CH₃CO* → CH₃* + CO* on Mo(110) by RPBE//rev-vdW-DF2 => activation energy from the adsorbed reactant 1.39 eV
reaction Ru(CH2CHCHCH2)(PhEt)* → Ru(cyclo[C(CHCH3)CHCHCHCHCH])(CH2CHCHCH2)* + H* on Ru(0001) precovered with 7.5 NH per nm², 1.59 nm² cell, PhEt: ethylbenzene by rev-vdW-DF2 (remark: this method missed its lab check on clean surfaces' barriers) => activation energy from the adsorbed reactant 0.65 eV, transition-state energy relative to the gas-phase reactant -0.45 eV, coverage-induced shift of the transition-state energy from its clean-surface value, both relative to the gas phase 2.48 eV